r²SCAN+D3(BJ) gives Ga4Al4Te3SeS4 (space group P3m1, No. 156) (-4.5% uniaxial strain along [11-20], other dimensions held) an electron effective mass m* of 0.47 m₀.